compound	space group	method	volume [Å³/atom]
Ru₄SiGe	Pmn2₁, #31	BEEF-vdW	14
Pt3Ag2	I4/mmm	MACE-MPA-0 (machine-learned potential)	16